Computed values

* In-Ga-Zn oxide (amorphous, 3:1:1 metal atomic ratio), O atom (bonded to 2 In and 2 Zn; 3.05 Å from the defect) at interstitial H (charge -1; as H on metal; nearest metals Zn at 1.7 Å, In at 1.9 Å, Zn at 2.3 Å, In at 2.7 Å and In at 3.3 Å): r2SCAN (remark: such values missed their lab check; a learned potential made the glass; usually not the lowest form at this charge; includes a lasting rearrangement of the glass) C_Q(¹⁷O) 3.23 MHz, asymmetry parameter η of the electric field gradient tensor 0.06
* MoON* → MoO* + N* on the Mo/N-terminated β-Mo2N(001) surface: rev-vdW-DF2 (remark: this method missed its lab check) activation energy (E_a) relative to the adsorbed reactant state 1.10 eV
* e + ZrF3(NH2) → F + ZrF2(NH2)+ + 2e (dissociative ionization, gas phase): B2GP-PLYP-D3(BJ)//ωB97X-D3(BJ) (remark: not checked against measurements) 0 K thermochemical threshold energy 13.74 eV
* loss of CH3 from C2H5Br to give CH2Br in the gas phase, parent molecule: bromoethane: CCSD(T)//ωB97X-D3(BJ) (remark: not checked against measurements) BDE(0 K) 3.80 eV
* InGaZnO4 in the amorphous state, O atom (neighbours Ga at 1.85 Å (which has 4 O), In at 2.09 Å (5 O), In at 2.23 Å (5 O); 2.83 Å from the defect) at an O vacancy (charge +2; the missing O was bonded to 3 In and 1 Ga; nearest metals In at 2.2 Å, Ga at 2.2 Å, In at 2.4 Å, In at 2.9 Å and Zn at 3.5 Å): r2SCAN ΔSCF (remark: not checked against measurements; a learned potential made the glass; without the cell's charged background, about 0.2 eV higher per unit of positive charge) O 1s chemical shift in binding energy, referenced to the average of all O sites in the defect-free film 0.37 eV
* free pair of neutral boron and fluorine atoms, most stable electronic state found, E = 0 for the dissociated atoms: scalar-relativistic CCSD(T) (remark: not checked against measurements) interaction energy ΔE_int at 0.25 Å 702.9 eV, interaction energy ΔE_int at 0.3 Å 480.6 eV, interaction energy ΔE_int at 0.35 Å 349.0 eV, interaction energy ΔE_int at 0.4 Å 261.6 eV, interaction energy ΔE_int at 0.45 Å 193.6 eV, interaction energy ΔE_int at 0.5 Å 140.1 eV
* a free-standing (112) film of 8 cation layers cut from tetragonal (P42/nmc) HfO2, indexed on a 3.6 × 3.6 × 5.2 Å cell, with 1 NH3 taken up on each face per 36 Å² cell: r2SCAN+rVV10 (remark: not checked against measurements; it may have no barrier to the lower form; only metastable) surface energy γ (mean of both faces, relative to the crystal and free NH3 at 0 K) 1.2 J/m2, total energy referenced to the bulk monoclinic (P21/c) crystal and isolated NH3 molecules at T = 0 K 476.8 meV per cation, E_ads per NH3 on the clean slab (negative if exothermic) -1.945 eV, excess energy over the most stable geometry identified for the same slab 27 meV per cation
* scission of chemisorbed SiCl2OH into adsorbed SiCl2 and adsorbed OH on CsCl-type RuSi(110) with Ru/Si termination: r2SCAN+rVV10//rev-vdW-DF2 (remark: not checked against measurements) surface reaction energy ΔE, each adsorbate in its own cell 0.93 eV
* Si-N bond breaking by F⁻ (aqueous, SiO_xN_y cluster model Si(OSiH3)3-NHSiH3), 3 additional explicit water molecules, 1 M etchant, associative mechanism: PBE0-D3(BJ)/SMD//B3LYP-D4 (remark: this method missed its lab check; the change with temperature is unreliable; ωB97M-V's Si-N barriers are far below those from measured etch rates) log10 of the Eyring rate constant per bond (s⁻¹) at 80 °C and 1 M etchant -0.7
* OH-terminated amorphous SiO2 (4.1 OH nm⁻²), dichlorobis(cyclopentadienyl)hafnium adsorbed on a full inhibitor layer of acetic acid (bound by AcOH + OH* → C2H3O2* + H2O; 3.4 per nm²), less one molecule per cell,, surface cell area 1.45 nm²: transition-state theory on ωB97M-V//r2SCAN+rVV10 (remark: not checked against measurements; one patch of a glass that a learned potential made; the slab has a lower form; with estimated vibrations) Arrhenius parameter E_a of molecular desorption at 250 °C 0.95 eV, log10 of the rate coefficient for molecular desorption in s⁻¹ at 150 °C 6.3, log10 of the rate coefficient for molecular desorption in s⁻¹ at 250 °C 8.5, log10 of the rate coefficient for molecular desorption in s⁻¹ at 350 °C 9.9
* polar orthorhombic (Pca21) Hf0.5Zr0.5O2 with Mg on 3.12% of the cation sites and compensating vacancies on 1.56% of the O sites, (111) film at -1% biaxial strain, one quasi-random Zr16Hf15MgO63 cell, uniform polarization reversal with the polar and spacer layers swapping roles: LDA (remark: not checked against measurements) barrier height for polarization switching 53.4 meV per formula unit, ΔE between final and initial polarization states, E_final − E_initial, with dopants kept on their original sites 24.3 meV per formula unit, spontaneous polarization P_s (half the switched charge along c) 54.4 μC/cm2
* gaseous W(NO), name: nitrosyltungsten: ωB97M-V//ωB97X-D3(BJ) (remark: a ground state's spin is unsure; spin-contaminated) W 6s component of the MO hosting the attached electron after geometry relaxation of the anion 80 %, W 5d component of the MO hosting the attached electron after geometry relaxation of the anion 4 %, proportion of the added electron's orbital lying outside the occupied shells of the free atoms at the optimized anion geometry 13 %, r_rms (added-electron orbital, anion at its optimized geometry) 2.2 Å
* the aqueous cleavage of the Mo-O bond of MoO2(OH)-OMoO2OH (a cluster model of MoO3) by water, 3 further explicit waters, in pure water, hydrolysis: ωB97M-V/SMD//B3LYP-D4 (remark: this method missed its lab check; includes the metal's uptake of water; the metal may hold too few waters; forms with a further bridge, which can be much lower, were left out) ΔG of the reactant complex vs. separated reactants (25 °C) 11.7 kJ mol⁻¹, Gibbs energy ΔG of the post-reactive complex relative to the reactants at infinite separation (25 °C) 25.4 kJ mol⁻¹
* the reaction Ir(CH3C(O)CC(CH3)O)* → Ir* + CH3C(O)CC(CH3)O* on Ir(111): harmonic transition-state theory on RPBE//rev-vdW-DF2 log10 of the rate constant of the forward reaction in s⁻¹ at 200 °C 5.2, log10 of the rate constant of the forward reaction in s⁻¹ at 300 °C 6.7, log10 of the rate constant of the forward reaction in s⁻¹ at 400 °C 7.8, log10 of the backward rate constant in site⁻¹ s⁻¹ at 300 °C and unit coverages 7.7
* Ga-substitutional Ge in freestanding ML GaS: rev-vdW-DF2 (remark: a lower bound, as the guest's own compounds aren't counted; not checked against measurements) E^f(q = 0) at the Ga-rich limit, Ge chemical potential set by bulk Ge in the diamond structure 1.87 eV, E^f(q = 0) at the S-rich limit, Ge chemical potential set by bulk Ge in the diamond structure 0.59 eV
* C2H2* dissociation to 2 CH* on Rh(111): optB88-vdW//rev-vdW-DF2 (remark: the same calculation in rev-vdW-DF2 missed its lab check) activation energy (E_a) relative to the adsorbed reactant state 0.73 eV, E_TS relative to the gas-phase reactant -1.98 eV